DFT-PBEsol predicts that hafnium zirconium titanium oxide (HfZrTi2O8) [C222] (remark: doubtful: the cell and its end members may not have kept one structure) has a mixing energy relative to ZrTiO4 and HfTiO4 in the I-4m2 structure of 0.648 meV/atom.